Computed values

Task: estimate the HSE03 result for Ti2CuAl in P4/mmm.
Answer: V/N 15.1 A^3/atom

Q: What does MS2 give for VIrCo in P6_3/mmc, hexagonal ((0001) biaxial strain, ε = -0.75%)?
A: The DOS within ~0.2 eV of EF is 0.659 states/eV per atom.

Q: What does DFT-PBEsol give for ordered Sr0.5Ca0.5LaPd2As2 in C2/m, monoclinic?
A: The V/N is 21.8 A^3/atom.

Q: What does PET-OMat-S+D3(BJ) (machine-learned potential) give for InAlP2 in P3m1 (at 2 GPa) (remark: without LO-TO splitting)?
A: The maximum zone-center phonon frequency (no LO-TO splitting) is 433 1/cm.

Task: estimate the DFT-PBEsol result for CoNiGe4 in R-3m, rhombohedral (under 7.5 GPa) (remark: without LO-TO splitting).
Answer: maximum zone-center phonon frequency (no LO-TO splitting) 272 1/cm

Task: estimate the MACE-MPA-0 (machine-learned potential) result for Ca4Cd in P-1, triclinic.
Answer: V/N 36.8 A^3/atom

Q: What does MACE-MPA-0 (machine-learned potential) give for ordered GaAs0.5Sb0.5 in P3m1, trigonal (+2.4% [11-20] uniaxial strain, lateral dimensions fixed)?
A: The strain energy is 3.985 meV per atom and the uniaxial stress (tension positive) is 1.956 GPa.

Task: estimate the DFT (r2SCAN) result for Ba3MgTe4 in Pm-3m (remark: doubtful: the cell and its end members may not have kept one structure).
Answer: enthalpy of mixing ΔH_mix from the Fm-3m end members BaTe and MgTe 164.2 meV per atom

Q: What does r2SCAN+D4 give for K2NaH2F in Cmcm?
A: The V/N is 18.2 A^3/atom.

Q: What does DFT-PBEsol give for Ca2NiPtGa in Imm2 (remark: without LO-TO splitting)?
A: The maximum zone-center phonon frequency (no LO-TO splitting) is 234 1/cm.

Q: What does DFT-PBEsol give for KAgTe in P4/nmm, tetragonal?
A: The θD from the mean sound velocity is 164.4 K.

Task: estimate the DFT (r2SCAN) result for Ga4B2As3Sb3 in P3m1 (remark: doubtful: differences from other cells or methods may come from unequal k-meshes, smearings or other settings; without LO-TO splitting).
Answer: maximum zone-center phonon frequency (no LO-TO splitting) 607 1/cm

Q: What does DFT (r2SCAN) give for K2LaYTe4 in P2/m, monoclinic?
A: The V/N is 37.5 A^3/atom.

Q: What does DFT (LDA) give for MnCo3Ga4 in P4/mmm, tetragonal?
A: The DOS within ~0.2 eV of EF is 0.577 states/eV per atom, the spin polarization P close to the Fermi level is 0.67 % and the maximum local spin moment is 2.416 Bohr magnetons.

Task: estimate the MACE-MPA-0 (machine-learned potential) result for Y6Pd2LiAg3 in I4mm, tetragonal.
Answer: ΔHf -0.46 eV per atom

Task: estimate the DFT (r2SCAN) result for Al2S2Se in I4_1md, tetragonal.
Answer: reciprocal of the direction-averaged inverse hole effective mass 1.922 m₀

Task: estimate the OFR2 result for ZrNi2Si2 in I4/mmm, tetragonal.
Answer: ΔHf -0.83 eV per atom

Q: What does MACE-MPA-0 (machine-learned potential) give for ordered ZnGe0.5Si0.5Sb2 in I-4, tetragonal?
A: The bulk elastic modulus is 49 GPa.

Task: estimate the PET-OMat-S (machine-learned potential) result for Mg6AuAg in I4/mmm, tetragonal.
Answer: Hill shear modulus 20.07 GPa, aggregate Young's modulus Y (VRH) 52.56 GPa, second-order elastic constant C11 100.1 GPa, second-order elastic constant C12 13.35 GPa, second-order elastic constant C13 43.51 GPa and second-order elastic constant C33 42.64 GPa

Q: What does DFT-PBEsol give for ordered Si0.75Ge0.25O2 in P1, triclinic?
A: The theoretical bandgap is 5.04 eV.

Task: estimate the PET-OMat-S+D3(BJ) (machine-learned potential) result for Ba2Sr2AsSe2I in P2/m, monoclinic.
Answer: ΔHf -1.76 eV per atom

Q: What does MACE-MPA-0 (machine-learned potential) give for Au9InSb2 in P-3m1, trigonal (remark: without LO-TO splitting)?
A: The maximum zone-center phonon frequency (no LO-TO splitting) is 121 1/cm.

Q: What does PET-OMAD-S (machine-learned potential) give for SnSi6C7 in R3m, rhombohedral?
A: The ΔHf is -0.04 eV per atom.

Q: What does DFT-PBEsol give for KRbTeSe in P3m1 (remark: doubtful: the gap is so narrow that the bands may be inverted)?
A: The electron effective mass m* is 0.21 m₀.